First-principles data

Q: What does r2SCAN+U+rVV10 and HSE06 give for CoCs2I4 (Pnma)?
A: The high-frequency relative permittivity is 3.31, the ionic dielectric constant is 4.36, the n is 1.82, the double refraction is 0.028, the normal-incidence reflectivity from ε_∞ is 0.085 and the electronic polarizability α_e is 32.7 Å³ per formula unit.

Task: estimate the r²SCAN result for Ag2F4Zn (Pbam).
Answer: theoretical lowest direct bandgap 1.37 eV